DFT results

Compound  Symmetry  Case  Theory  Remark  Result
diffusion of the Al self-interstitial in bulk RuAl  -  -  DFT-r2SCAN  this method missed its lab check; the defect's lowest form includes an antisite, and might come apart; a path might leave an antisite behind  migration barrier E_m 0.53 eV
clean Re(0001)  -  ordered monolayer of the phosphonic acid C4H11O3P (R-PO(OH)2 → RPO3H* + ½ H2, R = butyl), 3.81 molecules/nm², 1 per cell  r2SCAN+rVV10 on rev-vdW-DF2 geometries  this kind of calculation missed its lab check; such changes were mostly too negative  WF shift vs. uncoated substrate -2.56 eV
the reaction AlH(Cp)* → AlH* + (Cp)* on Al-terminated NiAl(100)  -  -  harmonic transition-state theory on RPBE//rev-vdW-DF2  the barrier may be far too high, as the path may not begin at the reactant's lowest pose; no saddle, as the path falls straight to the products  common logarithm of the rate constant of the back reaction in s⁻¹ per site, at 300 °C and unit coverages 0.5
GeO2 on Ge(110)  -  O atom (bonded to 2 Ge at 1.73 to 1.79 Å with an angle of 134°; 3.4 Å from the defect's centre; 0.6 Å into the amorphous GeO2 from the interface) at a Ge dangling bond (backed by three Ge) (charge -1; 0.5 Å into the Ge from the interface) in a stack  HSE06 ΔSCF  atoms' shifts narrowly missed their lab check; one small model of the interface  defect-induced shift in the O 1s binding energy of the same atom -0.43 eV
pristine GaN(10-10)  -  ordered monolayer of the carboxylic acid C12H24O3 (R-COOH → RCOO* + H*, R = 11-hydroxyundecyl, H* on a surface anion), 2.43 molecules/nm², 2 per cell  r2SCAN+rVV10 on rev-vdW-DF2 geometries  not checked against measurements  ΔE_rxn per molecule (vs uncoated surface + gas, negative if favourable) -4.57 eV
Si–Si bond cleavage in the silicon cluster model SiH3-SiH3 by HF in water  -  with 2 extra explicit water molecules and 1 M etchant, via an associative route  ωB97M-V/SMD//B3LYP-D4  this method missed its lab check; the change with temperature is unreliable  Gibbs free energy barrier at 80 °C (largest rise from the reactants or any preceding minimum) 123.0 kJ mol⁻¹; lg(k/s⁻¹) per bond from Eyring theory at 80 °C and c(etchant) = 1 mol/L -5.3
amorphous ternary oxide containing indium and zinc in a mole ratio of 1 to 2  -  O atom (bonded to 1 In and 3 Zn; 2.99 Å from the defect) at an O vacancy holding two H (charge +2; as one H on metal and a hydroxyl; the missing O was bonded to 2 In and 2 Zn; nearest metals Zn at 1.9 Å, In at 2.4 Å, Zn at 2.7 Å, In at 2.7 Å and Zn at 3.1 Å)  DFT-r2SCAN  not checked against measurements; a learned potential made the glass; without the cell's charged background, about 0.2 eV higher per unit of positive charge; with the core hole its sign may differ  ΔE_B(O 1s, initial state) with respect to the pristine-film O average 0.19 eV; initial-state O 1s core-level binding energy shift relative to the same atom in the defect-free structure 0.36 eV
bixbyite In2O3  Ia-3  Mo incorporated on the In sublattice next to Ga incorporated on the In sublattice, charge +1, spin 1, on the In site with 6 O at a mean 2.18 Å and the In site with 6 O at a mean 2.19 Å, about C1 symmetry, nucleus: Mo with 6 O at 2.00 to 2.17 Å, part of the defect and with the most spin  r2SCAN on HSE06 geometries  transition-metal guests' couplings missed their lab check; the orbital term is left out, and may be large  ⁹⁵Mo Fermi-contact hyperfine constant 74.5 MHz; anisotropic ⁹⁵Mo hyperfine constant b (A∥ = a + 2b) -9.02 MHz